Calculated properties

α-cristobalite SiO$_2$(101) slab terminated by 4.9 single Si–OH groups per nm² of surface, etch step (*O)3Si(CF3) + HF(g) → (*O)3SiF + CHF3(g) (HF replacing CF3), 1.63 nm² cell / r2SCAN+rVV10 (remark: charges from the smooth valence density) / AIM atomic charge of the reacting Si at the TS geometry: 3.18 e / AIM atomic charge of the reacting C at the TS geometry: 1.32 e / AIM atomic charge of the reacting F at the TS geometry: -0.81 e / AIM atomic charge of the reacting H at the TS geometry: 0.69 e